{"formula": "the gas-phase oxidative addition Ni(CO)3 + HF → NiHF(CO)3", "xc": "PBE0-D3(BJ)//ωB97X-D3(BJ)", "remark": "the same calculation in ωB97M-V missed its lab check on transition metals' reaction enthalpies; the path may end in a higher isomer of the product", "reaction enthalpy at 298 K [kJ/mol]": 105.1}
{"formula": "gas-phase ligand exchange Nb((CH3)3CN)(N(CH3)2)3 + SiH2I2 → Nb((CH3)3CN)(N(CH3)2)2I + SiH2IN(CH3)2", "xc": "r²SCAN-D4//ωB97X-D3(BJ)", "remark": "not checked against measurements", "reaction enthalpy at 298 K [kJ/mol]": -94.0}
{"formula": "bimolecular gas-phase insertion step SiHCl + GeCl4 → GeCl3SiHCl2", "xc": "ωB97M-V//ωB97X-D3(BJ)", "reaction enthalpy at 298 K [kJ/mol]": -228.3, "Gibbs energy of reaction at 100 °C and 1 bar [kJ/mol]": -170.8, "Gibbs energy of reaction at 200 °C and 1 bar [kJ/mol]": -154.3, "Gibbs energy of reaction at 300 °C and 1 bar [kJ/mol]": -137.8, "Gibbs energy of reaction at 400 °C and 1 bar [kJ/mol]": -121.3}
{"formula": "abstraction reaction Ti(CH3)Cl3 + H → Ti(CH2)Cl3 + H2 in the gas phase", "xc": "CCSD(T)//ωB97X-D3(BJ)", "remark": "the same calculation in ωB97M-V missed its lab check on transition metals' reaction enthalpies", "reaction enthalpy at 298 K [kJ/mol]": -19.6}
{"formula": "CoCl2 + SiHCl3 → Co(SiCl3)Cl + HCl (silylation, gas phase)", "xc": "PBE0-D3(BJ)//ωB97X-D3(BJ)", "remark": "not checked against measurements; a ground state's spin is unsure", "reaction enthalpy at 298 K [kJ/mol]": 123.7}
{"formula": "reaction of Ta(CH3O)3(NH2)2 with NH3 to form Ta(CH3O)2(NH2)3 and CH3OH in the gas phase", "xc": "r²SCAN-D4//ωB97X-D3(BJ)", "remark": "the same calculation in ωB97M-V missed its lab check on transition metals' reaction enthalpies", "reaction enthalpy at 298 K [kJ/mol]": 61.7}
{"formula": "the gas-phase ligand exchange SiHCl(CH2CH3)2 + Zn(C2H5)2 → SiH(CH2CH3)3 + Zn(C2H5)Cl", "xc": "ωB97M-V//ωB97X-D3(BJ)", "remark": "not checked against measurements", "reaction enthalpy at 298 K [kJ/mol]": -59.6, "Gibbs energy of reaction at 100 °C and 1 bar [kJ/mol]": -52.9, "Gibbs energy of reaction at 200 °C and 1 bar [kJ/mol]": -51.2, "Gibbs energy of reaction at 300 °C and 1 bar [kJ/mol]": -49.5, "Gibbs energy of reaction at 400 °C and 1 bar [kJ/mol]": -47.8}
{"formula": "gas-phase oxidative addition of Si2H6 to RhH(CO)3 to form RhH(SiH3)2(CO)3", "xc": "r²SCAN-D4//ωB97X-D3(BJ)", "remark": "the same calculation in ωB97M-V missed its lab check on transition metals' reaction enthalpies", "reaction enthalpy at 298 K [kJ/mol]": -103.1}
{"formula": "Cu(acac) + SiH4 → CuH(SiH3)(acac) (oxidative addition, gas phase)", "case": "acac: acetylacetonate", "xc": "ωB97M-V//ωB97X-D3(BJ)", "remark": "this method missed its lab check on transition metals' reaction enthalpies; a species has a lower, rearranged form; a species is a high-lying triplet, not what would really form", "reaction enthalpy at 298 K [kJ/mol]": 205.5, "Gibbs energy of reaction at 100 °C and 1 bar [kJ/mol]": 243.4, "Gibbs energy of reaction at 200 °C and 1 bar [kJ/mol]": 254.1, "Gibbs energy of reaction at 300 °C and 1 bar [kJ/mol]": 264.6, "Gibbs energy of reaction at 400 °C and 1 bar [kJ/mol]": 274.9}
{"formula": "gas-phase ligand exchange Ir(Me-amd)(CO)2 + SiH3N(CH3)2 → Ir(N(CH3)2)(CO)2 + SiH3N(C(CH3)(NCH3))(CH3)", "case": "Me-amd: N,N'-dimethylacetamidinate", "xc": "PBE0-D3(BJ)//ωB97X-D3(BJ)", "remark": "not checked against measurements", "reaction enthalpy at 298 K [kJ/mol]": 100.4}
{"formula": "reaction of MoF6 with PH3 to form Mo(PH2)F5 and HF in the gas phase", "xc": "ωB97M-V//ωB97X-D3(BJ)", "remark": "this method missed its lab check on transition metals' reaction enthalpies", "reaction enthalpy at 298 K [kJ/mol]": 82.8, "Gibbs energy of reaction at 100 °C and 1 bar [kJ/mol]": 77.5, "Gibbs energy of reaction at 200 °C and 1 bar [kJ/mol]": 75.9, "Gibbs energy of reaction at 300 °C and 1 bar [kJ/mol]": 74.0, "Gibbs energy of reaction at 400 °C and 1 bar [kJ/mol]": 72.0}
{"formula": "the gas-phase protolysis Cu(iPr-amd) + HN(CH3)2 → Cu(N(CH3)2) + HiPr-amd", "case": "HiPr-amd: N,N'-diisopropylacetamidine, iPr-amd: N,N'-diisopropylacetamidinate", "xc": "ωB97M-V//ωB97X-D3(BJ)", "remark": "this method missed its lab check on transition metals' reaction enthalpies", "reaction enthalpy at 298 K [kJ/mol]": 80.2, "Gibbs energy of reaction at 100 °C and 1 bar [kJ/mol]": 73.9, "Gibbs energy of reaction at 200 °C and 1 bar [kJ/mol]": 71.7, "Gibbs energy of reaction at 300 °C and 1 bar [kJ/mol]": 69.5, "Gibbs energy of reaction at 400 °C and 1 bar [kJ/mol]": 67.1}
{"formula": "gas-phase reaction Ru(cyclo[CHCHCHCHN])(EtCp) + SiH(OSiH3)3 → RuH(cyclo[CHCHCHCHN]) + Si(OSiH3)3(cyclo[C(CH2CH3)CHCHCHCH])", "case": "second reactant: a molecular model of a hydride; surface modeled: silica", "xc": "r²SCAN-D4//ωB97X-D3(BJ)", "remark": "not checked against measurements", "reaction enthalpy at 298 K [kJ/mol]": 330.2}
{"formula": "reaction of AlH(CH3O)(CH3) with CH3OH to form AlH(CH3O)2 and CH4 in the gas phase", "xc": "PBE0-D3(BJ)//ωB97X-D3(BJ)", "reaction enthalpy at 298 K [kJ/mol]": -129.9}
{"formula": "the gas-phase protolysis NbI5 + H2O2 → Nb(OOH)I4 + HI", "xc": "PBE0-D3(BJ)//ωB97X-D3(BJ)", "remark": "the same calculation in ωB97M-V missed its lab check on transition metals' reaction enthalpies", "reaction enthalpy at 298 K [kJ/mol]": -21.5}
{"formula": "reaction of WCl2F4 with HCl to form WCl3F3 and HF in the gas phase", "xc": "ωB97M-V//ωB97X-D3(BJ)", "remark": "this method missed its lab check on transition metals' reaction enthalpies", "reaction enthalpy at 298 K [kJ/mol]": 41.9, "Gibbs energy of reaction at 100 °C and 1 bar [kJ/mol]": 38.6, "Gibbs energy of reaction at 200 °C and 1 bar [kJ/mol]": 37.8, "Gibbs energy of reaction at 300 °C and 1 bar [kJ/mol]": 36.9, "Gibbs energy of reaction at 400 °C and 1 bar [kJ/mol]": 36.1}